Task: estimate the LDA result for W2S3Te in P-3m1.
Answer: calculated widest gap in the density of states around E_F 0.217 eV and calculated HOMO-LUMO energy gap ΔE_HL 0.217 eV

Task: estimate the r2SCAN result for ZrHfO4 in Cmmm.
Answer: cell volume per atom 12.6 Å^3/atom